Computed values

(11-20) Mg4CdTe5 surface (P3m1, #156), outermost layer Mg4CdTe5, subsurface Mg4CdTe5, from the bulk band edges | r²SCAN+rVV10 | electron affinity: 3.6 eV
Zn0.933Pd0.067S (F-43m), random alloy | DFT-r2SCAN | heat of formation: -0.9 eV atom⁻¹
Cu10Te4S13 (Cm), Ni on Cu's site, site 2a at 0 0 0, in the growth that favours it most | r²SCAN with HSE06 band edges (remark: further charges may be stable) | ΔE_f(q = 0) with the Fermi energy at the VBM: 0.93 eV | ΔE_f(q = -1) with the Fermi energy at the VBM: 1.86 eV
Sr6CaHf(BO3)6 (R-3, #148), Ca-site Li (Li_Ca), at the allowed chemical potentials that minimize its formation energy | r²SCAN with HSE06 band edges (remark: further charges may be stable) | ΔE_f(q = +2) with the Fermi energy at the VBM: 1.94 eV | ΔE_f(q = +1) with the Fermi energy at the VBM: 1.69 eV | ΔE_f(q = 0) with the Fermi energy at the VBM: 2.64 eV | ΔE_f(q = -1) with the Fermi energy at the VBM: 3.46 eV
Sr2MgMoO6 (I4/m), Sr vacancy | r²SCAN with HSE06 band edges (remark: further charges may be stable) | zero-phonon line energy E_ZPL for capture of an electron by the defect with charge -1: 2.48 eV | relaxation energy for electron capture in charge state -1: 1.05 eV | mean phonon energy of the q → q − 1 electron-capture transition with q = -1: 50 meV | lower bound on the HR factor for electron capture at charge -1: 21.1 | classical NMP barrier (e⁻ capture, initial charge state -1): 0.49 eV | peak emission energy E_em for electron capture at charge -1 (if radiative): 1.43 eV
MnxRh1−xSn2 (x = 0.5) (I4/mcm, #140), random solid solution | DFT-r2SCAN | cell volume per atom: 20 Å3/atom
(-111) BaAg2SnTeSe3 surface (P1, #1), outermost layer Se, subsurface Se and AgSn, from the bulk band edges | DFT-HSE06 | electron affinity: 4.0 eV
(310) Mg3NiO4 surface (Pm-3m, #221), outermost layer Mg2O2, subsurface MgNiO2, from the bulk band edges | r²SCAN+U | electron affinity: 1.4 eV